1. SnGe9 in I-4m2, Al substituting for Sn, 1 in 5: DFT-r2SCAN unit cell dimension a 4.058 Å, unit-cell parameter c 28.90 Å, average nearest-neighbor distance at the 4-coordinate dopant site 2.463 Å, atomic volume change ΔΩ/Ω0 -0.889 %
2. Be2Hf(11-20) slab in P6/mmm, no. 191, 5.6 Å thick: DFT-r2SCAN WF 4.38 eV
3. Ca4InSb(101) slab in P4/mmm, no. 123, 12.9 Å thick: MS-PBEl (remark: doubtful: it includes the strain energy of another functional's geometry) surface energy 0.41 J/m²
4. Si6Ge5C in P31m: DFT-r2SCAN volume 19.0 Å³ per atom